| Formula | Symmetry | Method | Result |
|---|---|---|---|
| La-Ni-Cu compound LaNi2Cu9 | I41/amd | DFT (r2SCAN) | electron occupation of the 3d subshell per copper atom 9.8; occupied Cu 3d band center relative to the Fermi level -3.09 eV |
| As2Ba3Sb4Sr3 | P-62m | r2SCAN+rVV10 | electron occupation of the 5p subshell per barium atom 6.0; centroid of the occupied Ba 5p PDOS (E_VBM = 0) -13.33 eV; electron occupation of the 5s subshell per antimony atom 1.8; centroid of the occupied Sb 5s PDOS (E_VBM = 0) -8.51 eV; electron occupation of the 5p subshell per antimony atom 4.5; centroid of the occupied Sb 5p PDOS (E_VBM = 0) -1.61 eV |
| cubic cesium silver bismuth bromide | - | r2SCAN+rVV10 | electron occupation of the 5p subshell per cesium atom 6.0; centroid of the occupied Cs 5p PDOS (E_VBM = 0) -7.85 eV; electron occupation of the 4d subshell per silver atom 9.9; centroid of the occupied Ag 4d PDOS (E_VBM = 0) -2.87 eV; electron occupation of the 6s subshell per bismuth atom 2.0; centroid of the occupied Bi 6s PDOS (E_VBM = 0) -10.22 eV |
| CoPt5Sb (cobalt platinum antimonide) | P4/mmm | DFT (r2SCAN) | electron occupation of the 5p subshell per antimony atom 3.2; occupied Sb 5p band center relative to the Fermi level -4.70 eV |
| Sc-Ni-Ga compound ScNi2Ga3 | P6/mmm | DFT (r2SCAN) | electron occupation of the 3d subshell per scandium atom 1.8; occupied Sc 3d band center relative to the Fermi level -1.89 eV; electron occupation of the 3d subshell per nickel atom 8.9; occupied Ni 3d band center relative to the Fermi level -2.07 eV; electron occupation of the 4s subshell per gallium atom 1.0; occupied Ga 4s band center relative to the Fermi level -7.49 eV |
| (H3O)Zr2(PO4)3 | C2 | DFT (r2SCAN) | electron occupation of the 2p subshell per oxygen atom 5.0; centroid of the occupied O 2p PDOS (E_VBM = 0) -2.88 eV |
| CaCdGe (calcium cadmium germanide) | P-62m | DFT (r2SCAN) | electron occupation of the 4d subshell per cadmium atom 10; occupied Cd 4d band center relative to the Fermi level -9.59 eV; electron occupation of the 4s subshell per germanium atom 1.7; occupied Ge 4s band center relative to the Fermi level -8.57 eV; electron occupation of the 4p subshell per germanium atom 4.2; occupied Ge 4p band center relative to the Fermi level -2.32 eV |
| Y2ScAlN (yttrium scandium aluminum nitride) | P4/mmm | DFT (r2SCAN) | electron occupation of the 4d subshell per yttrium atom 2.0; occupied Y 4d band center relative to the Fermi level -2.37 eV; electron occupation of the 3d subshell per scandium atom 1.6; occupied Sc 3d band center relative to the Fermi level -2.12 eV; electron occupation of the 3p subshell per aluminum atom 2.6; occupied Al 3p band center relative to the Fermi level -1.79 eV |
| ErPt4In | F-43m | DFT (r2SCAN) | electron occupation of the 5d subshell per erbium atom 2.1; occupied Er 5d band center relative to the Fermi level -3.51 eV; electron occupation of the 5d subshell per platinum atom 8.9; occupied Pt 5d band center relative to the Fermi level -3.56 eV; electron occupation of the 5s subshell per indium atom 1.3; occupied In 5s band center relative to the Fermi level -5.65 eV |
| Mn2FeGe | P4/mmm | DFT (r2SCAN) | electron occupation of the 3d subshell per manganese atom 5.7; occupied Mn 3d band center relative to the Fermi level -2.80 eV; electron occupation of the 3d subshell per iron atom 6.8; occupied Fe 3d band center relative to the Fermi level -2.44 eV; electron occupation of the 4s subshell per germanium atom 1.5; occupied Ge 4s band center relative to the Fermi level -9.73 eV |
| Ag3Po2Cl2 | C2/m | r2SCAN+rVV10 | electron occupation of the 4d subshell per silver atom 9.8; occupied Ag 4d band center relative to the Fermi level -3.80 eV; electron occupation of the 6p subshell per polonium atom 4.2; occupied Po 6p band center relative to the Fermi level -2.63 eV; electron occupation of the 3p subshell per chlorine atom 5.6; occupied Cl 3p band center relative to the Fermi level -4.04 eV |
| C24H34O14 | P-1 | r2SCAN+rVV10 | electron occupation of the 2p subshell per carbon atom 2.6; centroid of the occupied C 2p PDOS (E_VBM = 0) -4.97 eV; electron occupation of the 1s subshell per hydrogen atom 0.6; centroid of the occupied H 1s PDOS (E_VBM = 0) -5.68 eV; electron occupation of the 2p subshell per oxygen atom 4.7; centroid of the occupied O 2p PDOS (E_VBM = 0) -4.41 eV |
| Ca-Pt-Ga compound CaPt2Ga4 | Pnma | DFT (r2SCAN) | electron occupation of the 5d subshell per platinum atom 9.0; occupied Pt 5d band center relative to the Fermi level -3.82 eV; electron occupation of the 4s subshell per gallium atom 1.2; occupied Ga 4s band center relative to the Fermi level -6.57 eV; electron occupation of the 4p subshell per gallium atom 2.2; occupied Ga 4p band center relative to the Fermi level -3.58 eV |
| Mg3Ir4Si (magnesium iridium silicide) | I4/mmm | DFT (r2SCAN) | electron occupation of the 5d subshell per iridium atom 8.4; occupied Ir 5d band center relative to the Fermi level -2.52 eV; electron occupation of the 3p subshell per silicon atom 2.9; occupied Si 3p band center relative to the Fermi level -4.81 eV |
| RbKPt2O4 (rubidium potassium platinum oxide) | Amm2 | DFT (r2SCAN) | electron occupation of the 2p subshell per oxygen atom 4.9; centroid of the occupied O 2p PDOS (E_VBM = 0) -3.81 eV |
| lanthanum | P6/mmm | DFT (r2SCAN) | electron occupation of the 5d subshell per lanthanum atom 2.3; occupied La 5d band center relative to the Fermi level -0.88 eV; electron occupation of the 4f subshell per lanthanum atom 0.1; occupied La 4f band center relative to the Fermi level -0.58 eV |
| Ba3Fe2MoO9 (barium iron molybdenum oxide) | P-3m1 | r2SCAN+U | electron occupation of the 5p subshell per barium atom 5.9; centroid of the occupied Ba 5p PDOS (E_VBM = 0) -10.24 eV; electron occupation of the 3d subshell per iron atom 5.7; centroid of the occupied Fe 3d PDOS (E_VBM = 0) -5.13 eV; electron occupation of the 4d subshell per molybdenum atom 3.4; centroid of the occupied Mo 4d PDOS (E_VBM = 0) -4.13 eV |
| thortveitite-type Sc2Ge2O7 | C2/m | DFT (r2SCAN) | electron occupation of the 2p subshell per oxygen atom 5.0; centroid of the occupied O 2p PDOS (E_VBM = 0) -1.94 eV |
| Ag2NiCl4 | Cmmm | r2SCAN+U | electron occupation of the 4d subshell per silver atom 9.9; centroid of the occupied Ag 4d PDOS (E_VBM = 0) -2.31 eV; electron occupation of the 3d subshell per nickel atom 8.3; centroid of the occupied Ni 3d PDOS (E_VBM = 0) -4.53 eV; electron occupation of the 3p subshell per chlorine atom 5.6; centroid of the occupied Cl 3p PDOS (E_VBM = 0) -3.58 eV |
| KPo2Sb | C2/c | r2SCAN+rVV10 | electron occupation of the 3p subshell per potassium atom 6.0; centroid of the occupied K 3p PDOS (E_VBM = 0) -13.85 eV; electron occupation of the 5s subshell per antimony atom 1.9; centroid of the occupied Sb 5s PDOS (E_VBM = 0) -8.57 eV; electron occupation of the 5p subshell per antimony atom 2.9; centroid of the occupied Sb 5p PDOS (E_VBM = 0) -2.74 eV |
| La3Pd7Sb4 (lanthanum palladium antimonide) | C2/m | DFT (r2SCAN) | electron occupation of the 5s subshell per antimony atom 1.5; occupied Sb 5s band center relative to the Fermi level -9.79 eV; electron occupation of the 5p subshell per antimony atom 3.5; occupied Sb 5p band center relative to the Fermi level -3.16 eV |
| Y2HfGe2 (yttrium hafnium germanide) | P4/mbm | DFT (r2SCAN) | electron occupation of the 4d subshell per yttrium atom 2.1; occupied Y 4d band center relative to the Fermi level -2.01 eV; electron occupation of the 5d subshell per hafnium atom 2.8; occupied Hf 5d band center relative to the Fermi level -1.48 eV; electron occupation of the 4s subshell per germanium atom 1.3; occupied Ge 4s band center relative to the Fermi level -8.48 eV |
| Au-In-Sn compound Au12In3Sn | Pmm2 | DFT (r2SCAN) | electron occupation of the 5d subshell per gold atom 9.7; occupied Au 5d band center relative to the Fermi level -4.63 eV; electron occupation of the 5s subshell per indium atom 1.3; occupied In 5s band center relative to the Fermi level -6.24 eV; electron occupation of the 5p subshell per indium atom 2.4; occupied In 5p band center relative to the Fermi level -4.16 eV |
| AgCrHfS4 | P2/m | DFT (r2SCAN) | electron occupation of the 4d subshell per silver atom 9.8; centroid of the occupied Ag 4d PDOS (E_VBM = 0) -3.34 eV; electron occupation of the 3d subshell per chromium atom 4.7; centroid of the occupied Cr 3d PDOS (E_VBM = 0) -2.32 eV; electron occupation of the 5d subshell per hafnium atom 2.6; electron occupation of the 3p subshell per sulfur atom 4.7 |